First-principles data

Calculations on Zr5ZnSb3 [P63/mcm] with r²SCAN yield a mean atoms-in-molecules (AIM) charge on Zr of 1.15 e, a mean atoms-in-molecules (AIM) charge on Zn of -1.06 e and a mean atoms-in-molecules (AIM) charge on Sb of -1.56 e. With r²SCAN, we obtain for Cu₂Ge₂Sr [P4/nmm] a formation energy per atom of -0.36 eV per atom. With r2SCAN+rVV10 shifted to the HSE06 gap, we obtain for BaPbS₄Sr₂ [Imma] a direct absorption edge (α = 1 μm⁻¹) of 3.34 eV, a computed excess of the optical onset over the energy gap of 0.12 eV, a direct absorption edge (α = 10 μm⁻¹) of 3.90 eV, a direct contribution to the absorption coefficient at 589 nm of 0.00 per μm and a η_max of an ideal 0.5 μm thick solar cell (direct transitions only) of 2.0 %. With r²SCAN, we obtain for Al₃FeYb₂ [R3̄m] an absorption cross section per unit volume of a small sphere in water from 400 to 700 nm of 18 μm²/μm³ and an absorption cross section per unit volume of a small sphere in water from 700 to 1350 nm of 4.8 μm²/μm³. Calculations on A15 SbTa₃ with r²SCAN yield a CIELAB lightness L* of 78, a CIE 1976 a* coordinate of 2, a colour coordinate b* of -3 and a C* value in CIELAB color space of 4. Calculations on AlBiSe₂ [C2/c] with r2SCAN+rVV10 yield a bismuth 6s density of states at the Fermi energy per eV per bismuth atom of 0.021, a bismuth 6p density of states at the Fermi energy per eV per bismuth atom of 0.37, an aluminum 3p density of states at the Fermi energy per eV per aluminum atom of 0.006 and a selenium 4p density of states at the Fermi energy per eV per selenium atom of 0.017. Calculations on Au2SiBi [R-3m] with r²SCAN yield a formation energy per atom of 0.08 eV per atom. With r2SCAN+U, we obtain for Mn₆O₁₂Sr [C2/m] a bulk modulus B of 136 GPa. Calculations on Ba4Mn3O7(BO3) [Amm2] with HSE06 yield a computed direct band gap of 2.54 eV. With HSE06, we obtain for Cl₆LiScSr [P3̄1c] a computed bandgap of 5.64 eV. Calculations on B₆OsTm₂ [Pbam] with r²SCAN yield a CIELAB lightness L* of 73, a CIE 1976 a* coordinate of -1, a colour coordinate b* of 0.00 and a C* value in CIELAB color space of 1. With r²SCAN, we obtain for C₃FeLa₃ [Cmcm] an electric field gradient V_zz at Fe of -5.88 ×10²¹ V/m² and an electric field gradient asymmetry η at the iron nucleus of 0.20.